quartz (SiO2) in P3_221, C–N complex (C_Si–N_O), charge 0, C1 symmetry, atom: the defect's N, with 1 C and 1 Si as neighbours | r2SCAN meta-GGA | Einstein wavenumber ν̃_E in the stiffest direction with the remaining atoms held fixed: 958 1/cm | Einstein wavenumber along the intermediate principal axis (all other atoms fixed): 495 1/cm | Einstein wavenumber along the softest principal axis (all other atoms fixed): 357 1/cm
Zn-doped tetragonal (P42/nmc) Hf0.5Zr0.5O2 with Zn on 3.12% of cation sites and compensating vacancies on 1.56% of O sites, Zr16Hf15ZnO63 SQS supercell, one configuration, matched to the polar phase's (001) plane at +2% biaxial strain, own lowest-energy orientation | r2SCAN+rVV10 (remark: the tetragonal cell is distorted, and is tetragonal only on average) | effective coordination number of O: 3.0 | average length of bonds to O: 2.127 angstrom
single Au adatom on a 1-ML pseudomorphic Au film on W(110) | DFT (PBEsol) (remark: not checked against measurements; the added element's arrangement is assumed) | Ed (hopping, easiest direction): 0.326 eV | E_exch, barrier for swapping with a top-layer atom: 0.898 eV
polar orthorhombic (Pca21) ZrO2 with Y on 12.5% of the cation sites and compensating vacancies on 3.12% of the O sites, (111) film at 0% biaxial strain, one quasi-random Zr28Y4O62 cell, single domain, axis 1 the long one and 3 along the polarization as counted from fluorite | DFT (PBEsol) (remark: not checked against measurements; a more distorted form of the stress-free polar phase is lower) | elastic stiffness constant C11: 327 GPa | elastic stiffness constant C22: 351 GPa | elastic stiffness constant C33: 363 GPa | elastic stiffness constant C23: 129 GPa | elastic stiffness constant C13: 115 GPa | elastic stiffness constant C12: 138 GPa
the reaction Ta(N(CH3)2)5(g) + Si2Cl6(g) + 1/2 H2(g) → TaSi2(s) + 5 HCN(g) + 5 CH4(g) + 6 HCl(g) | ωB97M(2) with measured sublimation enthalpies and rev-vdW-DF2's formation energy of the solid (remark: the same calculation in ωB97M-V missed its lab check) | ΔrH(298 K): 8.26 eV
clean (111) facet of Cu, reaction HfCp(NMe2)3 → C11H22HfN3* + H* (by C-H scission; HfCp(NMe2)3 = (cyclopentadienyl)tris(dimethylamido)hafnium) at a full inhibitor layer of pivalic acid (bound by tBuCOOH → C5H9O2* + ½ H2; 3.4 per nm²), 1.48 nm² supercell | rev-vdW-DF2//r2SCAN+rVV10 (remark: not checked against measurements; a product has no bond to the surface, and might desorb; the inhibitors move aside, over an unknown barrier) | reaction energy from the separated reactants to the adsorbed products: 0.62 eV
reaction Ir(EtCp)(CO)2* → Ir(cyclo[C(CHCH3)CHCHCHCH])(CO)2* + H* on Ir(111) | r2SCAN+rVV10//rev-vdW-DF2 (remark: the same calculation in rev-vdW-DF2 missed its lab check) | reaction barrier measured from the adsorbed reactant: 0.61 eV | transition-state energy referenced to the vapor-phase reactant: -3.60 eV
gaseous IrOBr3, name: tribromooxoiridium | B2GP-PLYP-D3(BJ)//ωB97X-D3(BJ) (remark: not checked against measurements; spin-contaminated) | vertical ionization energy: 9.56 eV | adiabatic IE: 9.58 eV | EA (adiabatic): 3.13 eV | E(neutral) − E(anion) at the anion's equilibrium geometry: 4.45 eV
InGaZnO4 in a low-density amorphous state at 5.53 g/cm³, O atom (bonded to 3 In at 2.03 to 2.09 Å), quenched, defect-free, sample ID 8 | LAK on r2SCAN geometries (remark: such values missed their lab check; a learned potential made the glass) | ¹⁷O C_Q: 4.09 MHz
bare cubic TaN(100), distorted, P atom (bonded to 3 H, and to Ta of the surface) of intact adsorbed PH3, coverage 0.65 per nm² | r2SCAN ΔSCF on r2SCAN+rVV10 geometries (remark: its lab check passed, but had no case like this; the thin slab distorts; the surface is metastable, as it has a lower form; the slab is probably too thin, so it may be 0.4 eV off) | P 2p3/2 core-level binding energy relative to EF (calibrated against one experimental peak): 131.85 eV
*SiF3CH3 → *CH3 + *SiF3 on the Si-terminated (110) facet of Mo3Si | harmonic transition-state theory on rev-vdW-DF2 (remark: this method missed its lab check on barriers; DFT didn't follow the whole path) | log₁₀ of the forward rate constant kf (s⁻¹) at 200 °C: 0.5 | log₁₀ of the forward rate constant kf (s⁻¹) at 300 °C: 2.3 | log₁₀ of the forward rate constant kf (s⁻¹) at 400 °C: 3.5 | log10 of the reverse rate constant in s⁻¹ at 300 °C, per site at unit coverages: -0.1 | log10 of the reactive sticking coefficient at 300 °C: -10.8
dissociation step *Ru(CH3)Cl3 → *RuCl3 + *CH3 on the (0001) facet of Ru | optB88-vdW//rev-vdW-DF2 (remark: this method puts whole depositions too far uphill) | energy of reaction with all species adsorbed separately: 0.10 eV
CH2NC(CH3)NC* → CH3CNCH2* + CN* step on the Ni-terminated (100) facet of δ-Ni2Si, indexed with b < a < c | rev-vdW-DF2 (remark: this method missed its lab check) | reaction barrier measured from the adsorbed reactant: 0.66 eV
slab of Si0.5Ge0.5(100) with OH and H bonded to the Si and Ge atoms of each dimer, respectively, on alternating sides of the row, etch step (*Ge)(*GeH)(*Si)Si(OH) + HF(g) → (*GeH)(*Si)SiF(OH) + *GeH (HF breaking the Si-Ge back bond), central Si, starting bonds to O/Si/Ge/Ge = 1.66/2.36/2.39/2.47 Å, dissociation of the 2.39 Å bond, 1.22 nm² per cell | HSE06-D3(BJ)//r2SCAN+rVV10 with a ωB97M-V cluster correction (remark: not checked against measurements; one random arrangement of the alloy) | energy change on adsorption of the intact reactant (negative if bound): -0.63 eV | relative energy of the product (separated reactants = 0): -0.76 eV
AlAs, Au atom occupying an Al lattice site (Au_Al) | r2SCAN with HSE06 band edges (remark: such peaks were too low in GaN) | PL band maximum ħω_max for radiative capture of a CBM electron in charge state 0: 0.97 eV
gaseous CoCl2(NCMe), name: (acetonitrile)dichlorocobalt | ωB97M-V//ωB97X-D3(BJ) (remark: not checked against measurements) | vertical ionization energy: 9.37 eV | adiabatic IE: 9.04 eV | vertical electron affinity EA_v: 1.31 eV | EA_ad (anion is a loosely bound fragment complex): 2.12 eV | vertical electron detachment energy of the weakly bound anionic fragment complex: 3.21 eV